r2SCAN+SOC predicts that MgCd2Te3(010) surface (Cc, #9) (film 6.9 angstroms in thickness) (remark: doubtful: it includes the strain energy of another functional's geometry) has a surface energy of 0.3 J/m2.
r²SCAN gives ordered Mg0.25Hg0.75S0.75Se0.25(11-20) surface (R3m, #160) (film 10.4 angstroms in thickness) a surface energy of 0.3 J/m2.